Computed values

Crystal  Symmetry  Method  Remark  Highest phonon wavenumber at q = 0 (without LO–TO splitting) [cm^-1]
tetragonal Y2PdCd  P4/mmm  PET-OMAD-S (machine-learned potential)  without LO-TO splitting  167